First-principles data

amorphous HfO2 with 6.7 OH per nm², HfCl4 adsorbed on a full inhibitor layer of phenylphosphonic acid (bound by PhPO3H2 + OH* → PC6H5O3* + H* + H2O; 3.3 per nm²), less one molecule per cell,, 1.19 nm² cell
functional: r2SCAN+rVV10
remark: not checked against measurements; includes a rearrangement of the surface; one patch of a glass that a learned potential made
molecular E_ads, negative for exothermic adsorption: -1.55 eV

clean (110) facet of W, H2 adsorbed on a full inhibitor layer of aniline (bound by aniline → C6H6N* + ½ H2; 2.7 per nm²), 1.48 nm² supercell
functional: RPBE//r2SCAN+rVV10
remark: r2SCAN+rVV10 missed its lab check on layers' densities and losses
molecular E_ads, negative for exothermic adsorption: 0.03 eV

ruthenium (0001) surface with an ordered (2×2) oxygen adlayer in hcp hollows at 1/4 monolayer coverage, bis(ethylcyclopentadienyl)ruthenium adsorbed on a full inhibitor layer of butanethiol (bound by BuSH → C4H9S* + ½ H2; 5.7 per nm²), less one molecule per cell,, 1.76 nm² supercell
functional: optB88-vdW//r2SCAN+rVV10
remark: not checked against measurements; the reference layer relaxed to a lower form
molecular E_ads, negative for exothermic adsorption: -0.82 eV

clean (111) facet of Cu, bis(acetylacetonato)dicarbonylruthenium adsorbed, 1.48 nm² supercell
functional: RPBE//r2SCAN+rVV10
remark: not checked against measurements; the adsorbed molecule has a nearly broken bond
molecular E_ads, negative for exothermic adsorption: 1.59 eV